DFT results

Q: What does WC give for YAlO2S (P4mm) (remark: doubtful: it includes the strain energy of another functional's geometry)?
A: The energy of formation is -2.92 eV/atom.